Simulation summary

formula	system	method	remark	Fermi level above the amorphous Si3N4 VBM at which charge states +2 and +1 have equal formation energy [eV]
a Si dangling bond (backed by three N) with Al in place of the Si near the interface of SiO2 on Si3N4	2.0 Å into the amorphous Si3N4 from interface 1	HSE06	one site in one model; a metastable level; the glass itself may hold the carrier; includes a wider rearrangement of the stack; involves a charge at which the stack's own anions bond to each other; this method missed its lab check	0.99